Calculated properties

[DFT-r2SCAN] Ga₃Mg (I4/mmm, no. 139): ΔHf = 0.0 eV atom⁻¹
[DFT-HSE06] W₃VKO₁₂ (R3, no. 146): computed direct gap Eg^dir = 4.29 eV
[r2SCAN+rVV10, averaged at 300 K] CsSnCl3 (R3c): avg. mh* = 0.84 m_0
[r2SCAN+rVV10] Ga₂Si₃O₇ (Cmc2₁, no. 36): volume = 14 A^3/atom
[r2SCAN+rVV10] AgCaCl₃ (R3̄c, no. 167): magnetic moment = 0.0 μB/atom
[DFT-HSE06] BeCaI₄ (I4₁/a, no. 88): computed direct gap Eg^dir = 4.14 eV
[DD-r2SCANH] TiPN₃ (Cc, no. 9): computed electronic band gap = 3.7 eV
[r2SCAN, of the electrons alone, at long wavelengths] AcNaS₂ (P3m1, no. 156): index of refraction = 2.094, birefringence magnitude = 0.204
[r2SCAN+rVV10] BaSrSn (P4/nmm): ΔHf = -0.8 eV atom⁻¹
[DFT-r2SCAN] AlNi (P2₁3, no. 198): phonon-limited resistivity at 300 K along the most conductive direction (r2SCAN) = 22.42 uOhm cm, ρ_max/ρ_min over crystal directions in r2SCAN = 1, phonon-limited electrical resistivity at 77 K from the Ziman formula = 2.56 uOhm cm, r2SCAN phonon-limited TCR at 300 K = 0.391 % per K, Drude relaxation time at 300 K (r2SCAN) = 28.2 fs, r2SCAN plasma frequency = 2.78 eV
[DFT-r2SCAN] LaSeF (P63/mmc): clamped-ion dielectric permittivity ε(∞) = 5.78, lowest zone-centre optical mode frequency = 78 cm-1, maximum zone-center phonon frequency with LO-TO splitting = 365 cm-1
[DFT-r2SCAN] rhombohedral GaLaO₃ (R3̄c, no. 167): conduction-band effective mass = 0.49 m_0
[PBEsol, for the best-conducting or the mean polarisation] CaIr2Si2 (I4/mmm), wavelength: 532, thickness: 10: first plasmon energy Ep (best-conducting or mean polarisation) = 17.65 eV
[r2SCAN+rVV10, averaged at 300 K] ScNaRb₂I₆ (Fm3̄m, no. 225): avg. mh* = 1.19 m_0
[r2SCAN, of the electrons alone, at long wavelengths] brannerite-type V₂MgO₆: birefringence magnitude = 0.419, index of refraction = 2.219
[DFT-r2SCAN] Ir₂ScLa (Fm3̄m, no. 225): ΔHf = -0.7 eV atom⁻¹